Simulation summary

## monoclinic C₄H₈AgN₃S (P2₁/m, #11)
r²SCAN+rVV10 shifted to the HSE06 gap results
refractive index (589 nm, 25° from c): 1.70
index of refraction along b at a wavelength of 589 nm: 1.87
n(589 nm) at 24° from the a axis: 1.91

## C$_{10}$H$_{13}$BrO$_2$ (P2$_1$)
r²SCAN+rVV10 shifted to the HSE06 gap results
refractive index nearly perpendicular to (100) at a wavelength of 589 nm: 1.62
index of refraction along b at a wavelength of 589 nm: 1.68
refractive index (589 nm, 7° from c): 1.87

## Cu$_2$GdHoO$_2$Se$_2$ (P4mm)
r²SCAN shifted to the HSE06 gap results
ordinary index n$_o$ at 589 nm (E ⊥ c): 2.85
refractive index n in the crystallographic c direction at λ = 589 nm: 2.72

## Hf$_2$Ni$_2$GaSb (hafnium nickel gallium antimonide) (I-42d)
r²SCAN shifted to the HSE06 gap results
ordinary index n$_o$ at 589 nm (E ⊥ c): 4.44
refractive index n in the crystallographic c direction at λ = 589 nm: 4.76

## Ag$_2$CuO$_{12}$P$_4$ (C2/c)
r²SCAN shifted to the HSE06 gap results
n(589 nm) at 46° from the a axis: 1.65
refractive index (589 nm, 40° from c): 1.67
index of refraction along b at a wavelength of 589 nm: 1.71

## CaYb$_2$O$_4$ (calcium ytterbium oxide) (Pnma)
r²SCAN shifted to the HSE06 gap results
refractive index along the a axis at 589 nm: 1.86
index of refraction along b at a wavelength of 589 nm: 1.89
refractive index n in the crystallographic c direction at λ = 589 nm: 1.89

## wurtzite-derived MoN$_4$Zn$_3$
r²SCAN shifted to the HSE06 gap results
refractive index along the a axis at 589 nm: 2.75
index of refraction along b at a wavelength of 589 nm: 2.75
refractive index n in the crystallographic c direction at λ = 589 nm: 2.83

## Sr$_3$CdPtO$_6$ (strontium cadmium platinum oxide) (R-3c)
r²SCAN shifted to the HSE06 gap results
ordinary index n$_o$ at 589 nm (E ⊥ c): 2.10
refractive index n in the crystallographic c direction at λ = 589 nm: 2.21